First-principles data

HSE06 (relaxed in HSE06) gives oxygen interstitial (O_i) in a-In-Ga-Zn-O with In:Ga:Zn = 1:1:2 (site with a peroxide configuration at q = 0, O–Ga = 1.94 Å and O–Zn = 1.98, 2.24 Å on one O, O–Zn = 2.09, 2.22 Å on the other) (remark: a learned potential made the glass; not checked against measurements, and a related check on crystals missed; one site in one model) a transition level below conduction band (0/-1) of 0.87 eV, a transition level below conduction band (-1/-2) of 1.39 eV, a transition level above valence band (0/-2) of 1.37 eV, a transition level above valence band (0/-1) of 1.63 eV and a transition level above valence band (-1/-2) of 1.11 eV.